Calculated properties

1. orthorhombic CoGaMn2 (Imm2): r2SCAN r.m.s. amplitude of vibration of manganese parallel to the a axis at 298 K 0.077 angstrom, root-mean-square displacement of manganese atoms along b at 298 K 0.070 angstrom, √⟨u_c²⟩ of Mn at 298 K 0.072 angstrom, r.m.s. amplitude of vibration of cobalt parallel to the a axis at 298 K 0.071 angstrom, root-mean-square displacement of cobalt atoms along b at 298 K 0.072 angstrom, √⟨u_c²⟩ of Co at 298 K 0.074 angstrom
2. NiMnP2O7 (C2): r²SCAN+U r.m.s. amplitude of vibration of nickel parallel to the a axis at 298 K 0.082 angstrom, root-mean-square displacement of nickel atoms along b at 298 K 0.071 angstrom, √⟨u_c²⟩ of Ni at 298 K 0.077 angstrom, r.m.s. amplitude of vibration of manganese parallel to the a axis at 298 K 0.116 angstrom, root-mean-square displacement of manganese atoms along b at 298 K 0.075 angstrom, √⟨u_c²⟩ of Mn at 298 K 0.119 angstrom